Calculated properties

C4H5N2O3P [No. 14], at p = 1 GPa; r2SCAN; electron effective mass 2.48 m₀